Simulation summary

HfZrO4 (space group Pc), interstitial O, net spin 0 μB at charge 0 and 1 μB at charge -1 / DFT (r2SCAN) (remark: a lower electronic state was found; one charge is never the lowest (negative U); from an extrapolated curve; such values missed their lab check) / relaxation energy (charge -1, from the geometry of charge 0): 3.54 eV / Huang Rhys factor (charge -1, from the geometry of charge 0): 86
3C-SiC:Se (F-43m, [Se] = 1.5×10²¹ cm⁻³, 3.12% of C sites), periodic charge-neutral doping, pristine r2SCAN lattice constants, SOC not included / DFT (r2SCAN) (remark: the same calculation in HSE06 missed its lab check) / calculated change in the band gap (undoped host with as many electrons in jellium): -0.027 eV / optical effective mass (undoped host with as many electrons in jellium): 0.411 m_e / unscreened plasma energy (undoped host with as many electrons in jellium): 3.18 eV
amorphous In-Ga oxide (In:Ga = 3:1), Ga atom (bonded to 4 O; 3.46 Å from the defect) at an O vacancy holding one H (charge -1; as H on metal; the missing O was bonded to 2 In and 2 Ga; nearest metals Ga at 1.8 Å, In at 2.3 Å, In at 2.6 Å, Ga at 3.4 Å and Ga at 3.5 Å) / DFT (r2SCAN) (remark: such values missed their lab check; a learned potential made the glass; the structure isn't a minimum in HSE06; it may ionize in a larger cell; metals trap two of the electrons, and in HSE06 such forms are almost never as stable as charge +1; includes a lasting rearrangement of the glass) / quadrupole coupling C_Q of ⁷¹Ga: -12.3 MHz / field-gradient asymmetry η: 0.54
amorphous multicomponent oxide with In, Ga and Zn cations in a mole ratio of 2:1:3, Zn atom (neighbours O at 1.95, 1.96, 1.99 and 2.13 Å; nearest metal Ga at 2.80 Å), quenched sample no. 5, free of defects / HSE06 ΔSCF on r2SCAN geometries (remark: not checked against measurements; a learned potential made the glass) / core-level Zn 2p binding-energy shift (relative to its element's mean in the defect-free film): 0.34 eV
Mn on the Ru sublattice at the Σ9 (221)[1-10] symmetric tilt GB of CsCl-ordered RuAl, solute coverage of one atom per 0.80 nm² / RPBE (remark: not checked against measurements) / segregation energy from a substitutional site in bulk RuAl (negative if bound) (most stable site): -0.31 eV
wurtzite AlN, Li replacing Al next to S replacing N, charge +2, spin 3/2, about C3v symmetry, nucleus: N with 3 Al at 1.90 to 1.94 Å and 1 Li at 2.05 Å, with the most spin, mean of 3 alike / DD-PBE0 on HSE06 geometries (remark: the ground state is unsure) / isotropic ¹⁴N hyperfine coupling a: 7.20 MHz / axial ¹⁴N hyperfine coupling b (A∥ = a + 2b): 11.9 MHz / quadrupole coupling eQVzz/h of ¹⁴N: 5.44 MHz / net spin on the atom (in its Voronoi cell): 0.753 electrons
amorphous ternary oxide containing gallium and zinc in a mole ratio of 1 to 5, O atom (bonded to 1 Ga and 3 Zn; 2.86 Å from the defect) at an O vacancy holding two H (charge +2; as one H on metal and a hydroxyl; the missing O was bonded to 1 Ga and 3 Zn; nearest metals Ga at 1.7 Å, Zn at 2.1 Å, Zn at 2.1 Å, Zn at 2.3 Å and Zn at 3.4 Å) / DFT (r2SCAN) (remark: not checked against measurements; a learned potential made the glass; without the cell's charged background, about 0.2 eV higher per unit of positive charge; with the core hole its sign may differ) / initial-state O 1s binding-energy shift (relative to its element's mean in the defect-free film): 0.13 eV / initial-state O 1s binding-energy shift (relative to the same atom without the defect): 0.25 eV
hydroxylated α-cristobalite SiO2(101) (single silanols, 4.9 OH/nm²), reaction Sn-O-H* + ZrCl4 → Sn-O-ZrCl3* + HCl (next cycle's ligand exchange; following O-H* + SnCl4 → O-SnCl3* + HCl and then O-SnCl3* + H2O → O-SnCl2(OH)* + HCl and then O-SnCl2(OH)* + H2O → O-SnCl(OH)2* + HCl and then O-SnCl(OH)2* + H2O → O-Sn(OH)3* + HCl; the grafted Sn is bonded to one O and one OH of the surface), simulation cell of area 1.63 nm² / HSE06-D3(BJ)//r2SCAN+rVV10 (remark: not checked against measurements; includes a rearrangement of the surface; the starting surface has a lower form) / adsorption energy before reaction (negative if bound): -1.85 eV
monoclinic HfO2, W replacing Hf next to an O monovacancy, O site, CN = 3 (Hf), d_avg = 2.08 Å, M = 1 μB (q = +3), 2 μB (q = +2) / HISS (remark: the spin is unsure; the pair isn't bound at some charges; from an extrapolated curve; such barriers missed their lab check, and real ones can be far lower) / classical capture barrier from the configuration-coordinate curves (electron capture at charge +3): 1.09 eV
Si0.5Ge0.5(100)-(2×1), with one Cl on each dimer atom, etch step (*Si)2SiCl2 + HCl(g) → (*Si)SiCl3 + *SiH (HCl breaking the Si-Si back bond; once the site has reacted with 1 HCl), at the Si that starts bonded to Cl at 2.06, Cl at 2.07, Si at 2.36 and Si at 2.38 Å, whose 2.38 Å bond breaks, 1.22 nm² cell / r2SCAN+rVV10 (remark: includes the strain of a crowded layer; one random arrangement of the alloy; other bonds change too) / zero-point correction to the activation barrier (from the adsorbed state): -0.06 eV / zero-point correction to the transition-state energy (relative to the separated reactants): -0.05 eV / zero-point correction to the reaction energy (from the separated reactants to the product): 0.02 eV
uncovered (110) face of molybdenum, band of the rock of CH3 bonded to Mo and Si (the lower in wavenumber of 2 such; 3 modes per cell) at the reacting site before the step F* + SiMe3* → SiMe3F (earlier: SiMe3F dissociates at its bond to F), simulation cell of 1.1 nm² / DFT (PBEsol) (remark: not checked against measurements) / infrared intensity (per cell, field normal to the surface): 0.6 km/mol
cubic Y2O3 (space group #206), Al replacing Y, charge +1, spin 1/2, on the Y site with 6 O at a mean 2.28 Å, about C1 symmetry, nucleus: O with 4 Y at 2.23 to 2.36 Å, 2.76 Å from the atom with the most spin / PBEsol on HSE06 geometries / isotropic ¹⁷O hyperfine coupling a: -9.60 MHz / axial ¹⁷O hyperfine coupling b (A∥ = a + 2b): -15.9 MHz / quadrupole coupling eQVzz/h of ¹⁷O: 1.26 MHz / net spin on the atom (in its Voronoi cell): 0.103 electrons
SiH3Cl* dissociation to SiH2Cl* and H* on N(CH3)2-precovered (3.7 nm⁻²), Si-terminated C54-TiSi2(111), A = 1.36 nm² / RPBE//rev-vdW-DF2 (remark: an adsorbed state may be short-lived; it may split as it lands; no saddle, as the path falls straight to the products; the reactant is unbound in this method, so this means little) / energy of the proposed path's top above the adsorbed reactant: 0.81 eV
amorphous ternary oxide containing gallium and zinc in a mole ratio of 1 to 2, O atom (bonded to 2 Ga and 1 Zn; 3.27 Å from the defect) at interstitial H (charge -1; as a hydroxyl; nearest metals Ga at 2.4 Å, Ga at 2.5 Å, Zn at 2.8 Å, Ga at 2.8 Å and Zn at 3.3 Å) / HSE06 on r2SCAN geometries (remark: such values missed their lab check; a learned potential made the glass; it may ionize in a larger cell; metals trap two of the electrons, and in HSE06 such forms are almost never as stable as charge +1; includes a lasting rearrangement of the glass) / quadrupole coupling C_Q of ¹⁷O: 4.79 MHz
BAs (F-43m) at a substitutional S doping level of 5.7×10²⁰ cm⁻³ (As-site dopant fraction x = 1.56%), ordered array of charge-neutral dopants, undoped r2SCAN cell parameters, dopant point group -43m / DFT (r2SCAN) (remark: not checked against measurements) / mean nearest-neighbor distance of S: 2.038 Å / displacement of S from the lattice site: 0.00 Å / mean nearest-neighbor distance of the replaced atom in the undoped host: 2.072 Å
Ga2O3 with an amorphous structure, O atom (bonded to 2 Ga; to 3 Ga without the defect; 1.61 Å from the defect) at interstitial H (charge -1; as a hydroxyl; nearest metals Ga at 2.4 Å, Ga at 2.5 Å, Ga at 2.7 Å, Ga at 3.3 Å and Ga at 3.3 Å) / LAK on r2SCAN geometries (remark: such values missed their lab check; a learned potential made the glass; metals trap two of the electrons; includes a lasting rearrangement of the glass) / quadrupole coupling C_Q of ¹⁷O: 4.55 MHz
SnF4(001) slab, ligand transfer F* + HCl → Cl* + HF, which hands Cl to a top Sn atom (originally bonded to 6 F), cell area 1.65 nm² / RPBE//r2SCAN+rVV10 (remark: not checked against measurements) / adsorption energy before reaction (negative if bound): 0.18 eV / reaction energy (from the separated reactants to the separated products): -0.20 eV
bare InP film surface, (110) orientation, reaction Ti(NMe2)4 → Ti(NMe2)3* + NMe2* (dissociative adsorption), surface supercell of 1.47 nm² / HSE06-D3(BJ)//r2SCAN+rVV10 (remark: not checked against measurements) / adsorption energy before reaction (negative if bound): -1.75 eV / reaction energy (from the separated reactants to the product): -1.37 eV / reaction energy (from the separated reactants to the product, at the best site found): -1.41 eV
Zr diffusion along the Σ5 (310)[001] symmetric tilt grain boundary in fcc Rh / RPBE (remark: the same calculation in r2SCAN missed its lab check; may depend on the cell's width) / energy of the pair of substitutional Zr and a vacancy on Rh sites above the most stable state of Zr there: 1.13 eV
GaN(10-10) with 1 ML of NH2 on Ga and 1 ML of H on N (1 ML = one per top-layer atom of that element), O atom (bonded to N of the surface) of reacted O3 (split into H2NO (with NH2 from the slab, with no bond to the surface) and O2 (on Ga)), surface concentration Γ = 1.01 nm⁻² / HSE06 ΔSCF on r2SCAN+rVV10 geometries (remark: not checked against measurements; other products may be lower; less sure, as electrons probably drifted into a level that the hole pulls down) / core-level O 1s binding-energy shift (relative to O bonded to O in gaseous O3): -4.52 eV
ZnO (P63mc) with Bi on 1.39% of the Zn sites (5.9×10²⁰ cm⁻³), periodic array of neutral dopants, at the undoped r2SCAN lattice, no spin-orbit coupling / DFT (r2SCAN) (remark: not checked against measurements) / shift on doping of the lowest level into which the conduction band edge splits: -1.446 eV / spectral weight of the lowest level into which the conduction band edge splits: 14 % / shift on doping of the second-lowest level into which the conduction band edge splits: 0.184 eV / spectral weight of the second-lowest level into which the conduction band edge splits: 84 %
Si dangling bond with three Si back-bonds in the near-interface region of Si(001) covered by HfSiO4, 0.5 Å into the Si from interface 2, the lower (001) face of Si against HfSiO4, total charge 0, reaction: Si-Cl + H2O → Si-OH + HCl / HSE06 + transition-state theory with a kT/h prefactor (remark: one path at one site in one model; more than one step, with one saddle converged; not checked against measurements) / log10 of the zero-point-corrected forward rate per second (at 125 °C): -3.1 / log10 of the zero-point-corrected forward rate per second (at 400 °C): 3.7
tantalum-doped c-SrTiO3 (Pm-3m) (Ta on 12.5% of Ti sites, 2.1×10²¹ Ta atoms per cm³), periodic charge-neutral doping, pristine r2SCAN lattice constants, SOC not included / HSE06 on r2SCAN geometries (remark: this method missed its lab check; forms that distort the whole host were lower) / optical effective mass (undoped host with as many electrons in rigid bands): 0.729 m_e / unscreened plasma energy (undoped host with as many electrons in rigid bands): 1.99 eV
gas-phase dissociation W(O)Et4 → WEt4 + O / r2SCAN-D4//ωB97X-D3(BJ) (remark: not checked against measurements) / bond dissociation energy at 0 K: 6.58 eV
CoSi (space group #198), H interstitial, ground-state configuration, H adjacent to 3 Co and 3 Si / DFT (r2SCAN) / vibrational energy ħω of H in the fixed host (lowest of three modes): 134 meV / vibrational energy ħω of H in the fixed host (middle of three modes): 146 meV / vibrational energy ħω of H in the fixed host (highest of three modes): 146 meV
hafnon (HfSiO4), Si-on-Hf antisite defect next to a Hf monovacancy, ground-state configuration in each charge state / DD-r2SCAN (remark: not checked against measurements) / transition level above valence band (-1/-2): 2.35 eV / pressure coefficient of the transition level's height above the valence band (-1/-2): 12 meV/GPa / pressure coefficient of the transition level's depth below the conduction band (-1/-2): 12 meV/GPa
a-InGaZnO4 terminated by OH at an areal density of 6.9 nm⁻², band of the bend of OH bonded to Ga and In (mixed with the antisymmetric deformation of SiH3 bonded to O; umbrella of SiH3 bonded to O; the higher in wavenumber of 2 such; one mode per cell) at the reacting site after the step O-H* + SiH3(NiPr2) → O-SiH3* + HNiPr2, simulation cell of 1.2 nm² / DFT (PBEsol) (remark: not checked against measurements; one small patch, and a learned potential made the glass; the product may have lower forms; rough, from few k-points) / infrared intensity (per cell, summed over both in-plane directions): 130 km/mol
Si(OEt)4 adsorbed on hydroxylated bixbyite In2O3(111), with 3.4 bridging OH per nm², coverage 0.56 per nm², intact / r2SCAN+rVV10 / net Bader charge on the adsorbate: 0.06 e / vacuum level shift on adsorption: -0.23 eV
In3AlAs4 (space group #215), Pd replacing In, atomically ordered alloy / hybrid DFT (HSE06) / zero phonon line (electron capture at charge 0): 0.52 eV / relaxation energy (electron capture at charge 0): 0.16 eV / mean phonon energy (electron capture at charge 0): 24 meV / lower bound on the Huang Rhys factor (electron capture at charge 0): 6.7 / classical barrier to nonradiative capture (electron capture at charge 0): 0.20 eV / emission peak if radiative (electron capture at charge 0): 0.36 eV
entrance-channel complex of the gas-phase WH(O)2Cl + AlH3 → WH2(O)2 + AlH2Cl exchange reaction, S = 0 / PW6B95-D3(BJ)//ωB97X-D3(BJ) (remark: not checked against measurements) / enthalpy at 298 K relative to the separated reactants: -120.1 kJ/mol
metathesis reaction WF6 + In(CH3)3 → W(CH3)F5 + In(CH3)2F in the gas phase / ωB97X-D3(BJ) (ωB97X-V for some structures) / activation entropy at 298 K and 1 bar (from separated reactants, singlet path): -180.0 J/(mol K) / zero-point contribution to the activation enthalpy (from separated reactants, singlet path): 6.6 kJ/mol
extra O atom at an interstitial site near the amorphous SiO2/amorphous InGaZnO4 interface, 1.8 Å into the amorphous InGaZnO4 from interface 1, bonded to 1 In + 1 Si + 1 Zn at charge +2, bonded to 1 In + 1 Si + 1 Zn at charge -2, Fermi level at the VBM of amorphous InGaZnO4, against O2 molecules / HISS (remark: one site in one model; the defect moves or rebonds away from this site; not converged with the cell's size; its depth differs with its charge; not checked against measurements) / formation energy (charge +2): -2.65 eV